Computed values

According to r²SCAN, As7Nd8O32Ta [P1, No. 1] has a density of 6.10 g/cm³ and an energy above competing phases of 29 meV/atom.
At the GGA-PBEsol level, the hafnium titanium carbide HfTiC2 [R-3m, No. 166] shows a bulk modulus of 254 GPa.